| Formula | Symmetry | Theory | Electronic DOS in a window of about ±0.2 eV centered on the Fermi energy [states/eV per atom] |
|---|---|---|---|
| Cr₄Mg | No. 87 | vdW-DF3-opt1 | 0.856 |